{"compound": "cubic NiMoTi2", "space_group": "Fm-3m", "method": "PBEsol", "mean density of states in a window of roughly ±0.2 eV centred on E_F [states/eV per atom]": 0.523, "average Fermi velocity [10⁵ m/s]": 3.392}
{"compound": "trigonal Pd2CoTi2Si4", "space_group": "P-3m1", "system": "uniaxial strain ∥ [11-20]: +0.8%", "method": "v2-sregTM", "mean density of states in a window of roughly ±0.2 eV centred on E_F [states/eV per atom]": 0.601}
{"compound": "monoclinic AlTa5", "space_group": "C2/m", "system": "under an applied pressure of 9 GPa", "method": "AM05", "mean density of states in a window of roughly ±0.2 eV centred on E_F [states/eV per atom]": 0.792}
{"compound": "orthorhombic InRhMg2", "space_group": "Cmcm", "method": "PBEsol", "mean density of states in a window of roughly ±0.2 eV centred on E_F [states/eV per atom]": 0.432}
{"compound": "cubic Ti3SiO", "space_group": "Pm-3m", "method": "PBEsol", "mean density of states in a window of roughly ±0.2 eV centred on E_F [states/eV per atom]": 1.479, "isotropic shear modulus μ (Hill approximation) [GPa]": 12.50, "modulus of elasticity (Hill average) [GPa]": 36.65, "elastic modulus C11 [GPa]": 199.9, "elastic modulus C12 [GPa]": 171.1, "elastic modulus C44 [GPa]": 11.37}
{"compound": "ZrPdHg2", "space_group": "P4/mmm", "method": "TPSS", "mean density of states in a window of roughly ±0.2 eV centred on E_F [states/eV per atom]": 0.914}
{"compound": "ZrNi2In5", "space_group": "I4/mmm", "method": "rMS-RPBEl", "mean density of states in a window of roughly ±0.2 eV centred on E_F [states/eV per atom]": 0.364}
{"compound": "hexagonal Co7Ti", "space_group": "P-6m2", "system": "(0001)-plane biaxial strain: -0.75%", "method": "r2SCAN", "remark": "doubtful", "mean density of states in a window of roughly ±0.2 eV centred on E_F [states/eV per atom]": 0.911, "spin polarization near the Fermi level [%]": -70.09, "maximum local spin moment [Bohr magnetons]": 1.850, "E_strained − E_unstrained [meV per atom]": 1.770, "average in-plane normal stress (+ tensile, − compressive) [GPa]": -3.150}
{"compound": "orthorhombic PtPd3CoMo5", "space_group": "Pmm2", "system": "with the lattice vectors of Cu5CoPd3Pt", "method": "PBEsol", "mean density of states in a window of roughly ±0.2 eV centred on E_F [states/eV per atom]": 0.922, "spin polarization near the Fermi level [%]": 1.27, "maximum local spin moment [Bohr magnetons]": 0.145}
{"compound": "MgRh4Al3", "space_group": "Cmmm", "method": "PBEsol", "mean density of states in a window of roughly ±0.2 eV centred on E_F [states/eV per atom]": 0.178}
{"compound": "Fe6GaIn", "space_group": "P4/mmm", "method": "HSE12s", "remark": "doubtful: it relaxed to a cell whose proportions differ from the given one's by over 8%", "mean density of states in a window of roughly ±0.2 eV centred on E_F [states/eV per atom]": 0.418, "spin polarization near the Fermi level [%]": -38.35, "maximum local spin moment [Bohr magnetons]": 3.311}
{"compound": "orthorhombic Ag5Cu", "space_group": "Cmmm", "system": "(001)-plane biaxial strain: +1.5%", "method": "PBEsol", "remark": "doubtful: the k-mesh, or the interpolation on it, may be too coarse", "mean density of states in a window of roughly ±0.2 eV centred on E_F [states/eV per atom]": 0.277}
{"compound": "K2BaIrO5", "space_group": "Immm", "system": "at 4 GPa", "method": "r2SCAN", "mean density of states in a window of roughly ±0.2 eV centred on E_F [states/eV per atom]": 0.616}
{"compound": "rhombohedral ordered InP0.25Sb0.75", "space_group": "R3m", "system": "uniaxial strain ∥ [0001]: -2.25%", "method": "rMS-RPBEl", "mean density of states in a window of roughly ±0.2 eV centred on E_F [states/eV per atom]": 0.048}
{"compound": "tetragonal IrHfSi5", "space_group": "P4/mmm", "system": "with the lattice vectors of HfIrGa5", "method": "optB88-vdW", "mean density of states in a window of roughly ±0.2 eV centred on E_F [states/eV per atom]": 0.666}
{"compound": "Co2MnAl4", "space_group": "I4mm", "method": "OFR2", "remark": "not the ground state; doubtful", "mean density of states in a window of roughly ±0.2 eV centred on E_F [states/eV per atom]": 0.649}